DFT results

Task: estimate the HSE06-D3(BJ) on r2SCAN+rVV10 geometries result for an antiparallel bilayer of GaSe-type AlSe on ZrS2 sliding from AbC AccA to AbC BaaB stacking (sites lettered from the bottom, anions in capitals, strained to a common lattice) (remark: not checked against measurements).
Answer: Δ(V_vac,top − V_vac,bottom) -27.0 mV and switchable P_2D (half the absolute change in vertical dipole per area) 0.119 pC/m

Q: What does HSE06-D3(BJ) on r2SCAN+rVV10 geometries give for a bilayer of HfSSe (S-Hf-Se from the bottom) on GaSe sliding from AbbA BaC to AbbA CbA stacking (sites labeled bottom to top, uppercase for anions and lowercase for cations, strained to the same lattice parameter) (remark: not checked against measurements)?
A: The Δ(V_vac,top − V_vac,bottom) is 24.0 mV and the switchable P_2D (half the absolute change in vertical dipole per area) is 0.106 pC/m.